Simulation summary

[HSE06 on r2SCAN geometries] amorphous InGaZnO4, O atom (bonded to 3 In at 2.06 to 2.13 Å), defect-free, quenched sample 4 (remark: such values missed their lab check; a learned potential made the glass): electric quadrupole coupling constant C_Q of the O-17 nucleus = 5.07 MHz